Calculated properties

[r2SCAN+rVV10] monolayer boron phosphide on a polar monolayer of α-In2Se3-type Ga2S3, 2×2 on √3×√3 cells, rotated by 30°, the polar layer strained to fit, the polar layer's dipole away from boron phosphide, which lies on its sixfold side (remark: not checked against measurements): valence band edge of boron phosphide relative to the vacuum below the polar layer = -4.037 eV